DFT-HSE06 gives Br<sub>8</sub>CsH<sub>2</sub>Sb in P-1 a calculated VBM–CBM gap of 2.00 eV.
r2SCAN+rVV10 shifted to the HSE06 gap predicts that Bi<sub>5</sub>FO<sub>7</sub> in C2/m has a long-wavelength refractive index of 2.27, an optical permittivity ε<sub>opt</sub> of 5.13, an optical constant n at 589 nm of 2.36, a zero-frequency electronic birefringence Δn(0) of 0.048, a Δn at 589 nm of 0.057 and an Abbe's number of 17.
DFT-r2SCAN gives YRu4As12 in Im-3 a real part of the dielectric function at 633 nm of 17 and an imaginary dielectric function ε<sub>2</sub>(633 nm) of 17.
r2SCAN+rVV10 gives BiGe<sub>2</sub>Se<sub>3</sub>Y<sub>6</sub> in C2/m a N(E<sub>F</sub>) including spin-orbit coupling of 0.19 per eV per atom.
r2SCAN+rVV10 gives La<sub>2</sub>NTe in P4/nmm a La 5d partial density of states at the Fermi level per eV per La atom of 0.70, a La 4f partial density of states at the Fermi level per eV per La atom of 0.092, a N 2p partial density of states at the Fermi level per eV per N atom of 0.054, a Te 5s partial density of states at the Fermi level per eV per Te atom of 0.004 and a Te 5p partial density of states at the Fermi level per eV per Te atom of 0.046.
DFT-r2SCAN predicts that CoRuSi in P4/nmm has a volume per atom of 12.2 Å³ per atom.
r2SCAN+rVV10 gives the 119Sn Mössbauer spectrum of F<sub>6</sub>Ge<sub>2</sub>Sn in C2/c a δ(Sn) relative to CaSnO<sub>3</sub> or SnO<sub>2</sub> of 4.08 mm/s, a Sn quadrupole splitting of 1.23 mm/s, a V<sub>zz</sub> at the Sn nucleus of -13.5 ×10²¹ V/m² and an electric field gradient asymmetry η at the tin nucleus of 0.78.
DFT-r2SCAN predicts that Ca3ZrSi2O9 in P21/c has a shear modulus μ of 57.7 GPa, an elastic modulus (E) of 148 GPa, a Poisson ratio (ν) of 0.28, a density ρ of 3.49 g cm⁻³, an incompressibility K of 113 GPa and a universal anisotropy index A^U of 0.20. Experiment gives Ca3ZrSi2O9 (P21/c) a density of 3.48 g/cm³ (baghdadite, single crystal, natural, about 11% Ti on Zr site, X-ray density).
DFT-r2SCAN predicts that InIr<sub>4</sub>Ti<sub>5</sub> in P4/mmm has an imaginary part of the dielectric constant due to interband transitions at 3 eV of 22 and an imaginary part of the dielectric constant due to interband transitions at 5 eV of 15.
r2SCAN+SOC predicts that BaAgP in Cmcm has a r2SCAN gap with SOC of 0.35 eV.
r2SCAN+rVV10 shifted to the HSE06 gap gives C<sub>14</sub>H<sub>16</sub>Ag<sub>2</sub>F<sub>6</sub>N<sub>6</sub>O<sub>8</sub>S<sub>2</sub> in C2/m a photon energy at which the direct absorption coefficient reaches 1 μm⁻¹ of 2.91 eV, a calculated absorption edge offset above E<sub>g</sub> of 0.03 eV, a photon energy at which the direct absorption coefficient reaches 10 μm⁻¹ of 3.41 eV, a linear absorption coefficient (direct transitions, 589 nm) of 0.00 per μm and a limiting efficiency of a 0.5-micrometre-thick solar cell based on the direct absorption spectrum of 5.2 %.
DFT-r2SCAN gives LaZn3Ga2 in C2/m a R(450 nm) of 60 %, a R(550 nm) of 59 %, a R(633 nm) of 59 % and a R(650 nm) of 59 %.
r2SCAN+rVV10 shifted to the HSE06 gap predicts that ZrS2Cl2 in C2/m has a RI at 589 nm (36° from the c axis) of 2.30, a refractive index for 589 nm light polarised at an angle of 14° to the a-axis of 2.38 and a refractive index along the b axis at 589 nm of 2.40.
DFT-r2SCAN gives Si<sub>3</sub>Ta<sub>4</sub>V in I4/mcm a plasma frequency ω<sub>p</sub> of 2.65 eV, a root-mean-square Fermi velocity of 3.11 ×10⁵ m/s, a ρ<sub>0</sub> × λ of 24.0 ×10⁻¹⁶ Ω m², an ω<sub>p</sub>,min of 2.58 eV, a max. plasma freq. of 2.79 eV and a resistivity × MFP along the best axis of 23.1 ×10⁻¹⁶ Ω m².
DFT-HSE06 predicts that CsNpO<sub>5</sub>Rb<sub>2</sub> in Immm has a calculated VBM–CBM gap of 3.09 eV.
DFT-r2SCAN predicts that Au<sub>4</sub>CuScZn<sub>2</sub> in R-3m has a N(E<sub>F</sub>) including spin-orbit coupling of 0.33 per eV per atom.
DFT-r2SCAN gives CrFrN<sub>2</sub> in Fd-3m a m(Cr) of 1.04 μB and a m(N) of -0.17 μB.
DFT-r2SCAN predicts that As<sub>4</sub>Pd<sub>6</sub>Sr in P-6m2 has an average QTAIM atomic volume of Sr of 17.1 Å^3, an average QTAIM atomic volume of Pd of 17.1 Å^3 and an average QTAIM atomic volume of As of 17.6 Å^3.
DFT-r2SCAN gives Ba<sub>3</sub>Ge<sub>4</sub>Mg<sub>4</sub> in Immm a V<sub>zz</sub> at the Mg nucleus of 0.58 ×10²¹ V/m², an electric field gradient asymmetry η at the magnesium nucleus of 0.49, an unsigned quadrupole coupling constant (QCC) of Mg of 2.79 MHz and a maximum magnesium nuclear quadrupole resonance (NQR) frequency of 0.801 MHz.
DFT-r2SCAN predicts that InLa<sub>3</sub>Rh<sub>8</sub> in R3m has an unscreened free-carrier plasma energy ħω_p of 3.03 eV, a smallest principal Drude plasma energy ħω_p of 2.66 eV, a first (lowest) plasmon energy of 10.37 eV, a localized surface plasmon resonance quality factor −ε<sub>1</sub>/ε<sub>2</sub> at 633 nm of 0.31, a solar-weighted absorptance of an optically thick sample of 37 % and a VLT (10 nm film) of 20 %.
r2SCAN+U+rVV10 predicts that Br<sub>8</sub>MnNa<sub>3</sub>Rb<sub>3</sub> in R-3m has an effective density of states at the valence band edge at 300 K of 5.3e+20 cm^-3, a valence-band separation E<sub>v1</sub> − E<sub>v2</sub> within the VBM spin channel of 0.00 eV and an absolute VBM↑–VBM↓ separation of 0.59 eV.
GW (G₀W₀@r2SCAN) predicts that Hf<sub>3</sub>O<sub>8</sub>Zr in P1 has a calculated VBM–CBM gap of 6.20 eV.
DFT-r2SCAN predicts that Al<sub>8</sub>CuIr<sub>2</sub> in Immm has a bulk elastic modulus of 142 GPa.
DFT-r2SCAN predicts that PtRh<sub>3</sub>Ru<sub>2</sub> in Cmcm has a hyperbolic bandwidth of 0.00 eV and an average interband ε₂ between 800 and 2500 nm of 113.
DFT-r2SCAN predicts that CdCl<sub>6</sub>GeLi<sub>2</sub> in R3 has a mean net atomic charge of Li from Bader analysis of 0.92 e, a mean net atomic charge of Cd from Bader analysis of 1.24 e, a mean net atomic charge of Ge from Bader analysis of 1.21 e and a mean net atomic charge of Cl from Bader analysis of -0.71 e.
r2SCAN+rVV10 predicts that monoclinic potassium hexabromotellurate in P2<sub>1</sub>/c has an elastic stiffness C46 of 1.4 GPa.
r2SCAN+rVV10 gives C8H6Br4 in P-1 an elastic stiffness C24 of -0.1 GPa, an elastic stiffness C25 of -0.1 GPa, an elastic stiffness C26 of -2.0 GPa, an elastic stiffness C34 of 0.0 GPa, an elastic stiffness C35 of -4.3 GPa and an elastic stiffness C36 of -3.9 GPa.
r2SCAN+rVV10 predicts that Tl3RhO3 in P21/m has a N(E<sub>F</sub>) including spin-orbit coupling of 0.08 per eV per atom.
DFT-r2SCAN predicts that Ag<sub>2</sub>Ga<sub>9</sub>La<sub>3</sub> in Immm has an unscreened free-carrier plasma energy ħω_p of 3.50 eV, a smallest principal Drude plasma energy ħω_p of 3.07 eV, a first (lowest) plasmon energy of 13.42 eV, a localized surface plasmon resonance quality factor −ε<sub>1</sub>/ε<sub>2</sub> at 633 nm of 0.01, a solar-weighted absorptance of an optically thick sample of 38 % and a VLT (10 nm film) of 16 %.
r2SCAN+rVV10 predicts that Ca<sub>3</sub>PSb in C2/m has a 5s-projected electron count per Sb site in the occupied bands of 1.8, a barycentre of the filled part of the Sb 5s band referenced to the valence band edge E<sub>v</sub> of -8.36 eV, a 5p-projected electron count per Sb site in the occupied bands of 5.0, a barycentre of the filled part of the Sb 5p band referenced to the valence band edge E<sub>v</sub> of -1.47 eV, a 3p-projected electron count per P site in the occupied bands of 5.0 and a barycentre of the filled part of the P 3p band referenced to the valence band edge E<sub>v</sub> of -1.58 eV.
DFT-r2SCAN predicts that ClCs<sub>4</sub>O<sub>12</sub> in Im-3 has a ΔE<sub>f</sub> of -0.73 eV per atom.
r2SCAN+rVV10 gives C18H42N4O4 in P-1 an elastic stiffness C45 of -5.0 GPa, an elastic stiffness C46 of 7.8 GPa and an elastic stiffness C56 of -5.3 GPa.